Calculated properties

compound  space group  case  method  remark  result
4H-SiC  P63mc  P on Si's site next to a vacancy of C, on the hexagonal site of Si and the quasi-cubic site of C, net spin 0 μB at charge +3 and 1 μB at charge +2, in a metastable form at charge +2  DD-r²SCAN  the pair isn't bound at some charges  total mass-weighted distortion ΔQ (+3/+2) 1.82 amu^½ Å; maximum atomic displacement between charge states +3 and +2 0.21 Å
monoclinic ZrO2  P21/c, No. 14  platinum-on-zirconium substitution, M_tot = 1 μ_B at q = -1, M_tot = 0 μ_B at q = -2, metastable state at q = -1  HSE06 hybrid DFT  one charge is never the lowest (negative U)  total mass-weighted distortion ΔQ (-1/-2) 2.94 amu^½ Å; maximum atomic displacement between charge states -1 and -2 0.17 Å